Computed values

| crystal | symmetry | system | method | remark | result |
|---|---|---|---|---|---|
| Ag6TaVS8 | #115 | holes | r2SCAN + spin-orbit coupling | The undoped crystal's own electrons and holes change the coefficient by 10 μV/K or more up to 10¹⁸ per cm³ at 900 K, and the second set's often at heavier doping and lower temperature too. Those values hang on the gap, and on giving electrons and holes the same relaxation time. r2SCAN usually makes a gap too narrow. HSE06 gives these bands a gap of 1.84 eV | maximum power factor per unit relaxation time (PF/τ) at 300 K 16 ×10¹⁰ W/(m K² s); maximum power factor per unit relaxation time (PF/τ) at 600 K 38 ×10¹⁰ W/(m K² s); maximum power factor per unit relaxation time (PF/τ) at 900 K 50 ×10¹⁰ W/(m K² s) |
| ZnGaAlS4 | #82 | temp. 600 K | r2SCAN | - | 50% quantile of the κL-weighted phonon frequency distribution for a 100 nm grain size 60 cm-1; 90% quantile of the κL-weighted phonon frequency distribution for a 100 nm grain size 101 cm-1 |
| La4CuO7 | #12 | - | r2SCAN and HSE06 | - | highest polar LO phonon frequency 605 cm-1 |
| Ag2HgSnTe2Se2 | C2 | electrons | HSE06 + spin-orbit coupling | - | Seebeck coefficient at 600 K and a carrier concentration of 1e+18 cm⁻³ -231 uV/K; Seebeck coefficient at 600 K and a carrier concentration of 1e+19 cm⁻³ -107 uV/K; Seebeck coefficient at 600 K and a carrier concentration of 1e+20 cm⁻³ -79 uV/K |
| cesium tungstate | #62 | - | r2SCAN | - | isochoric specific heat capacity (298 K) 0.278 J/g·K |
| AgHg2AlSe4 | #121 | holes | HSE06 + spin-orbit coupling | - | Seebeck coefficient at 900 K and a carrier concentration of 1e+18 cm⁻³ 580 uV/K; Seebeck coefficient at 900 K and a carrier concentration of 1e+19 cm⁻³ 546 uV/K; Seebeck coefficient at 900 K and a carrier concentration of 1e+20 cm⁻³ 352 uV/K; Seebeck coefficient at 900 K and a carrier concentration of 1e+21 cm⁻³ 171 uV/K |
| SrGaAlSe4 | #125 | holes | HSE06 + spin-orbit coupling | - | maximum power factor per unit relaxation time (PF/τ) at 300 K 15 ×10¹⁰ W/(m K² s); maximum power factor per unit relaxation time (PF/τ) at 600 K 30 ×10¹⁰ W/(m K² s); maximum power factor per unit relaxation time (PF/τ) at 900 K 41 ×10¹⁰ W/(m K² s) |
| Bi2Al4O9 | #55 | - | r2SCAN | - | Fröhlich binding energy for holes 260 meV; binding energy Eb of the Frohlich electron polaron 134 meV |
| Bi2ZnO6 | #162 | temp. 300 K | r2SCAN | - | a-axis κph within one 100 nm crystallite 2.5 W/(m·K); intragranular κ_lat along the b axis (grain size 100 nm) 2.5 W/(m·K); lattice thermal conductivity along the c axis within a single 100 nm grain 3.1 W/(m·K) |
| Fe3Al2Si3 | #2 | - | r2SCAN | - | u_rms(Fe) along a at 298 K 0.054 angstrom; root mean square displacement (RMSD) of Fe along the crystallographic b axis at 298 K 0.052 angstrom; rms vibrational amplitude of iron in the c direction at 298 K 0.052 angstrom; u_rms(Al) along a at 298 K 0.069 angstrom; root mean square displacement (RMSD) of Al along the crystallographic b axis at 298 K 0.067 angstrom; rms vibrational amplitude of aluminum in the c direction at 298 K 0.080 angstrom |
| Ga2AlTe3 | #12 | holes | HSE06 + spin-orbit coupling | - | Seebeck coefficient at 600 K and a carrier concentration of 1e+18 cm⁻³ 581 uV/K; Seebeck coefficient at 600 K and a carrier concentration of 1e+19 cm⁻³ 383 uV/K; Seebeck coefficient at 600 K and a carrier concentration of 1e+20 cm⁻³ 191 uV/K; Seebeck coefficient at 600 K and a carrier concentration of 1e+21 cm⁻³ 55 uV/K |
| Ca2MgP2 | #36 | - | r2SCAN | signs depend on the cell's orientation | second-harmonic generation coefficient d32 -8.10 pm/V; second-harmonic generation coefficient d31 2.61 pm/V; second-harmonic generation coefficient d33 -1.76 pm/V |
| Ag2In2GeSe6 | #9 | electrons | r2SCAN + spin-orbit coupling | The undoped crystal's own electrons and holes change the coefficient by 10 μV/K or more up to 10¹⁸ per cm³ at 900 K, and the second set's often at heavier doping and lower temperature too. Those values hang on the gap, and on giving electrons and holes the same relaxation time. r2SCAN usually makes a gap too narrow. HSE06 gives these bands a gap of 1.34 eV | Seebeck coefficient at 600 K and a carrier concentration of 1e+18 cm⁻³ -374 uV/K; Seebeck coefficient at 600 K and a carrier concentration of 1e+19 cm⁻³ -190 uV/K; Seebeck coefficient at 600 K and a carrier concentration of 1e+20 cm⁻³ -71 uV/K |
| cupric oxide | #87 | - | r2SCAN | - | rms vibrational amplitude of copper in the c direction at 298 K 0.064 angstrom; 298 K rms displacement ⟨u_⊥c²⟩^(1/2) of copper atoms 0.088 angstrom; rms vibrational amplitude of oxygen in the c direction at 298 K 0.069 angstrom; 298 K rms displacement ⟨u_⊥c²⟩^(1/2) of oxygen atoms 0.093 angstrom |
| Hf6Co7Al16 | #225 | - | r2SCAN | - | 1D u_rms(Hf) at 298 K 0.068 angstrom; 1D u_rms(Co) at 298 K 0.069 angstrom; 1D u_rms(Al) at 298 K 0.068 angstrom |
| perovskite SrBiO3 | - | - | HSE06 + spin-orbit coupling | - | S (undoped, τ ∝ 1/DOS, 600 K) -845 uV/K; S (undoped, τ ∝ 1/DOS, 900 K) -556 uV/K |
| Sr6Mn5O15 | #155 | temp. 300 K | r2SCAN+U | - | phonon thermal conductivity 2.0 W/(m·K); phonon thermal conductivity of the isotopically pure crystal 2.0 W/(m·K); lattice thermal conductivity κL for 100 nm grains 1.8 W/(m·K); lattice component of thermal diffusivity 0.80 mm²/s; constant-volume volumetric heat capacity ρc_v 2.55 MJ/(m³ K); anharmonic phonon linewidth as a percentage of phonon frequency (weighted by heat capacity) 3.6 |
| sodium manganese trichloride | #148 | - | r2SCAN+U | - | isochoric specific heat capacity (298 K) 0.643 J/g·K |
| Ga4GeSb2Se | #121 | - | r2SCAN + spin-orbit coupling | The undoped crystal's own electrons and holes change the coefficient by 10 μV/K or more up to 10¹⁹ per cm³ at 600 K and up to 10¹⁹ at 900 K, and the second set's often at heavier doping and lower temperature too. Those values, of which some even have their sign reversed, hang on the gap, and on giving electrons and holes the same relaxation time. r2SCAN usually makes a gap too narrow. HSE06 gives these bands a gap of 0.58 eV | intrinsic Seebeck coefficient along the a axis at 300 K -285 uV/K; intrinsic Seebeck coefficient along the a axis at 600 K -170 uV/K; intrinsic Seebeck coefficient along the a axis at 900 K -124 uV/K; intrinsic Scc(300 K) -314 uV/K; intrinsic Scc(600 K) -175 uV/K; intrinsic Scc(900 K) -123 uV/K |
| Y4N2SeS2 | #12 | - | r2SCAN + spin-orbit coupling | - | undoped electrical conductivity over relaxation time at 900 K 0.00019 ×10¹⁸ per Ω m s |
| CuPt-ordered GaAs0.5P0.5 | - | temp. 600 K | r2SCAN | - | κL along a 19 W/(m·K); lattice thermal conductivity along the b axis 19 W/(m·K); κph ∥ c 17 W/(m·K) |
| YNi4As2 | #136 | - | r2SCAN | - | unscreened plasma frequency 2.8 eV; root mean square electron velocity on the Fermi surface 0.25 ×10⁶ m/s; ω_log 17 meV; ħω̄_2 20 meV; λ⟨ω²⟩ 100 meV²; phonon energy at 50% of the integrated e-ph coupling strength λ 18 meV |
| BiSb3Te6 | R-3m | - | HSE06 + spin-orbit coupling | - | intrinsic a-axis conductivity per unit relaxation time (σa/τ) at T = 300 K 0.21 ×10¹⁸ per Ω m s; intrinsic a-axis conductivity per unit relaxation time (σa/τ) at T = 600 K 2.4 ×10¹⁸ per Ω m s; intrinsic a-axis conductivity per unit relaxation time (σa/τ) at T = 900 K 6.4 ×10¹⁸ per Ω m s; intrinsic c-axis conductivity normalised by the relaxation time τ at 300 K 0.046 ×10¹⁸ per Ω m s; intrinsic c-axis conductivity normalised by the relaxation time τ at 600 K 0.59 ×10¹⁸ per Ω m s; intrinsic c-axis conductivity normalised by the relaxation time τ at 900 K 1.7 ×10¹⁸ per Ω m s |
| tantalum pentoxide | #12 | holes | HSE06 + spin-orbit coupling | - | Seebeck coefficient at 900 K and a carrier concentration of 1e+18 cm⁻³ 800 uV/K; Seebeck coefficient at 900 K and a carrier concentration of 1e+19 cm⁻³ 602 uV/K; Seebeck coefficient at 900 K and a carrier concentration of 1e+20 cm⁻³ 404 uV/K; Seebeck coefficient at 900 K and a carrier concentration of 1e+21 cm⁻³ 214 uV/K |